## low-density non-crystalline InGaZnO4 (mass density 5.24 g/cm³), In atom (neighbours O at 2.05, 2.09, 2.13 and 2.29 Å; nearest metal Zn at 3.07 Å; 3.71 Å from the defect) with the most spin in its sphere at an O vacancy holding one H (charge 0; as H on metal; the missing O was bonded to 1 In, 1 Ga and 1 Zn; nearest metals Zn at 1.9 Å, In at 2.3 Å, Ga at 3.2 Å, In at 3.7 Å and In at 3.8 Å)
LAK on r²SCAN geometries results
remark: a learned potential made the glass; it may ionize in a larger cell; this form is never the stable one in HSE06
s-channel spin population in the atom's projector augmented-wave sphere: 0.102 electrons
α minus β p-electron population in the atom's PAW sphere: 0.032 electrons
d spin density integrated over the atom's PAW sphere: -0.003 electrons